Ga substituting for Ni in amorphous Ni₆₀Nb₄₀, mean over sites / RPBE on r2SCAN geometries (remark: the same calculation in r2SCAN missed its lab check; a learned potential made the glass; only 2 sites gave a value; sites were chosen for an easy hop of the host's atom) / activation energy of the vacancy hop relative to Ni's own (barrier difference less binding): -0.31 eV